{"compound": "NbOI2-type NbOFCl monolayer with Cl-bridged metal dimers (Cl and F alternating on the bridges)", "system": "in a form with the cell's two metals shifted opposite ways, on the polar form's lattice", "method": "r2SCAN+rVV10", "remark": "not checked against measurements", "total energy with respect to the polar structure [meV per 8-atom cell]": -4.7}